Computed values

[r2SCAN] tetragonal NbRuSr2O6 (211) surface (No. 87): surface energy per unit area = 1.5 J m⁻²
[r2SCAN] ZnSc3N2 (P63/mmc), (10-10) surface: surface energy per unit area = 1.2 J m⁻²